Simulation summary

(SH + H)/Ge(100)-(2×1) (one pair per dimer, all SH on one side of the row), C atom (in C6H18HfN3; bonded to 3 H and N; one of 6 alike) of the adsorbed product of the step S-H* + Hf(NMe2)4 → S-Hf(NMe2)3* + HNMe2, coverage 0.78 per nm² by PBEsol ΔSCF on r2SCAN+rVV10 geometries (remark: its lab check passed, but had no case like this; the product may have lower forms) => binding energy Eb of the carbon 1s level with respect to the vacuum level of the surface without adsorbates (calibrated to one measured line) 290.80 eV
low-cristobalite SiO2(101) (single-silanol coverage: 4.9 nm⁻²), gain peak (mostly the symmetric C-H stretch of CH3 bonded to C) in the infrared difference spectrum (after less before, reacting groups only, field normal to the surface, 20 cm-1 line width) of the step O-SiMe3* + AlMe2(OiPr) → O-AlMe(OiPr)* + SiMe4 (earlier: SiMe3(NMe2) binds at O-H and loses NMe2 as HNMe2), 1.6 nm² cell by r2SCAN+rVV10 (remark: such values missed their lab check in r2SCAN+rVV10; the product may have lower forms) => ν̃_harm 3012 1/cm
quartz-type germania, titanium atom occupying a germanium lattice site, in its lowest form at each charge by DD-r2SCAN (remark: not checked against measurements) => V_rel (q = 0) 10.6 Å^3, formation energy sensitivity to equibiaxial tensile strain in the (001) plane for the defect with charge 0, ∂E_form/∂ε -41 meV/%, dE_f/dε for uniaxial stress ∥ [100] (ε > 0 in tension, q = 0, min. over orientations) -23 meV/%, dE_f/dε for uniaxial stress ∥ [100] (ε > 0 in tension, q = 0, max. over orientations) 1 meV/%
gas-phase dissociative ionization e⁻ + BMe3(thf) → BMe3 + THF⁺ + 2 e⁻, thf: tetrahydrofuran by CCSD(T)//ωB97X-D3(BJ) (remark: not checked against measurements) => minimum energy thermochemically required for the reaction at 0 K 9.76 eV
amorphous In-Ga-Zn-O (In:Ga:Zn = 1:1:4), O atom (bonded to 1 In, 1 Ga and 1 Zn; 2.92 Å from the defect) at interstitial H (charge +1; as a hydroxyl; nearest metals Zn at 2.3 Å, Ga at 2.6 Å, Ga at 2.7 Å, In at 2.9 Å and Zn at 2.9 Å) by HSE06 on r2SCAN geometries (remark: such values missed their lab check; a learned potential made the glass) => ¹⁷O C_Q 4.73 MHz
acid-hydrolytic rupture of the Si–N linkage of Si(NH2)(OH)2-NH2 (a molecular model of silicon nitride) by H3O⁺ in aqueous media, 3 further explicit waters, etchant at 1 mol/L, a second alternative to the lowest path found, associative path by LC-ωPBE-D3(BJ)/SMD//B3LYP-D4 (remark: this method missed its lab check; ωB97M-V's Si-N barriers are far below those from measured etch rates) => largest free energy barrier at 25 °C measured from the reactants or any preceding minimum 35.9 kJ mol⁻¹
h-boron nitride (space group P63/mmc), aluminum atom occupying a boron lattice site paired with a silicon atom occupying a boron lattice site, at the measured lattice, charge 0, spin 1/2, about C1 symmetry, nucleus: Si with 3 N at 1.68 to 1.71 Å, part of the defect and with the most spin by PBEsol on HSE06 geometries => site spin magnetisation (Voronoi-cell integration) 0.550 electrons
ordered Mg0.5Zn0.5O (space group Pmc21), erbium atom occupying a magnesium lattice site, an ordered alloy by DD-RSH-CAM (remark: a further charge may be stable; this method missed its lab check) => highest stable charge state 1 e, lowest stable charge state 0.00 e
amorphous Ga-Zn oxide (Ga:Zn = 2:1), Ga atom (bonded to 4 O and 1 H; to 5 O without the defect; 1.76 Å from the defect) at interstitial H (charge -1; as H on metal; nearest metals Ga at 1.7 Å, Ga at 1.8 Å, Zn at 2.7 Å, Zn at 3.0 Å and Ga at 3.1 Å) by LAK on r2SCAN geometries (remark: such values missed their lab check; a learned potential made the glass; usually not the lowest form at this charge) => ⁷¹Ga C_Q 6.2 MHz
near-interface V_S–H defect in an a-Al2O3/ML MoS2 stack, 1.5 Å into the monolayer MoS2 from interface 1 by HSE06+D3(BJ) (remark: one site in one model; the passivant doesn't stay bonded at the defect; its depth differs with its charge; not checked against measurements) => energy gain on capture of a free H atom (positive if bound) without change of the charge state +1 3.66 eV, E_bind (free H atom reference, >0 = bound), EF = E_VBM of single-layer MoS2 3.66 eV
bare (110)-oriented copper surface, ordered monolayer of the carboxylic acid C11H5F17O2 (R-COOH → RCOO* + ½ H2, R = 1H,1H,2H,2H-perfluorodecyl), 3.72 molecules per nm², 2 per cell by optB88-vdW on rev-vdW-DF2 geometries (remark: this kind of calculation missed its lab check; such changes were mostly too negative; noisy by about 0.05 eV; a thicker slab binds a little more weakly) => change in work function after coating (Δφ) 1.42 eV
V_O containing one H in amorphous Al_1Sn_2Zn_4O_x by DFT-r2SCAN (remark: a learned potential made the glass; not checked against measurements) => inter-site standard deviation of the lowest single-step barrier, metal-bound H to hydroxyl, charge +1 0.34 eV, σ of the lowest single-hop Em over sites (H transfer from metal to metal, charge +1) 0.69 eV
gaseous NbCl5(OMe2)⁺, doublet, cation of: pentachloro(dimethyl ether)niobium by ωB97X-D3(BJ) => highest Hirshfeld atomic spin density on any Cl atom 0.50, Hirshfeld spin population on the dimethyl ether ligand 0.00
interstitial H near the interface of SiO2 on Si0.5Ge0.5(001) strained to Si, 0.4 Å into the amorphous SiO2 from interface 2, bonded to 1 Si at charge +1, bonded to 1 Si at charge -1 by TASK (remark: one site in one model; shallow levels aren't counted; includes a wider rearrangement of the stack; its rebonding leaves an atom further out short of a bond; its depth differs with its charge) => lowest-energy charge state with the Fermi level at the Si0.5Ge0.5 valence band edge 1 e, q(EF = E_CBM), Si0.5Ge0.5 -1 e
Si(111), with one OH on each top Si atom, band of the skeletal bend at Mo bonded to Cl and three O (mixed with the torsion of OH bonded to Si; 2 modes per cell) at the reacting site after the step O-H* + MoO2Cl2 → O-MoO2Cl* + HCl, 1.2 nm² cell by rev-vdW-DF2 (remark: an idealized termination; the product may have lower forms) => intensity-weighted ⟨ν̃_harm⟩ 325 1/cm
ordered Hf0.5Zr0.5O2 (space group Pc), chromium atom occupying a hafnium lattice site, polar orthorhombic phase, Hf and Zr in alternate (001) planes, charge -2, spin 2, about C1 symmetry, nucleus: Hf with 7 O at 2.04 to 2.29 Å, 3.69 Å from the atom with the most spin by DFT-HSE06 => site spin magnetisation (Voronoi-cell integration) 0.005 electrons, d contribution to the site's PAW-sphere spin magnetisation 0.005 electrons
Ta (space group Im-3m), randomly placed Ag atoms on Ta sites, 12.0 per 100 lattice sites by DFT-PBEsol => shortest Ag–Ag distance 2.78 angstrom, d_min(Ag–Ta) 2.77 angstrom, shortest Ta–Ta distance 2.70 angstrom
formation of GeCl(GeH3)3 and GeH3(OH) from HCl and Ge(GeH3)3(OGeH3) in aqueous solution, undissociated molecules at 1 mol/L in pure water, no explicit solvent by LC-ωPBE-D3(BJ)/SMD//B3LYP-D4 (remark: checked against only a few measurements) => reaction free energy at 25 °C -61.5 kJ mol⁻¹
cubic STO, carbon atom occupying an oxygen lattice site by DFT-HSE06 (remark: this charge state isn't settled) => nearest-neighbour C–O distance, charge state +6 1.27 angstrom, C displacement from the ideal lattice site, charge state +6 2.58 angstrom
clean MgO(100) surface, ordered monolayer of the alcohol C18H38O (R-OH → RO* + H*, R = octadecyl, H* on a surface anion), 3.79 molecules per nm², 1 per cell by rev-vdW-DF2 (remark: this kind of calculation missed its lab check; protons moved, so the layer isn't quite the equation's product) => molecular layer thickness, taken as the vertical distance from the uncoated surface's top atom to the layer's top atom, H not counted 17.2 angstrom
monoclinic HfO2 (space group P21/c), C on O's site next to S on O's site, charge +1, spin 1/2, on the O site with 3 Hf at a mean 2.08 Å and the O site with 3 Hf at a mean 2.08 Å, about C1 symmetry, nucleus: Hf with 6 O at 2.04 to 2.29 Å and 1 S at 2.62 Å, 3.44 Å from the atom with the most spin by r2SCAN on HSE06 geometries (remark: the isotropic part lacks core polarization) => ¹⁷⁷Hf Fermi contact hyperfine interaction 39.8 MHz, dipolar ¹⁷⁷Hf hyperfine coupling constant T (A∥ = a_iso + 2T) 4.35 MHz
amorphous In-Ga-Zn-O (In:Ga:Zn = 2:3:1), In atom (bonded to 5 O; 3.54 Å from the defect) at an O vacancy (charge 0; the missing O was bonded to 2 In, 1 Ga and 1 Zn; nearest metals Zn at 1.6 Å, Ga at 1.7 Å, In at 2.4 Å, In at 2.6 Å and In at 3.5 Å) by DFT-r2SCAN (remark: not checked against measurements; a learned potential made the glass; with the core hole its sign may differ) => ΔEB(In 1s, initial state) with respect to the pristine-film In average 0.05 eV, initial-state ΔBE(In 1s) vs. the same atom without the defect 0.09 eV
clean (111) surface of bixbyite Y2O3, ligand transfer O* + NbCl5 → O-NbCl4* + Cl*, which hands Cl to a top Y atom (originally bonded to 5 O), 1.94 nm² cell by RPBE//r2SCAN+rVV10 (remark: not checked against measurements; a higher saddle may lie on the way; the ligand ends on another atom) => ΔE‡ relative to the adsorbed state 1.46 eV, transition state energy with respect to the separated reactants -0.83 eV, transition-state energy relative to the final state, ETS − EFS 1.87 eV
MoCp2Cl2 adsorbed on Mo(110) precovered with 11.4 H per nm², 1.75 nm² cell by rev-vdW-DF2 (remark: an adsorbed state may be short-lived) => nearest surface Mo distance from adsorbate Cl 2.51 angstrom, longest Mo-C bond length in the adsorbate 2.40 angstrom, longest intra-adsorbate C-C bond length 1.44 angstrom, longest Mo-Cl bond length in the adsorbate 2.76 angstrom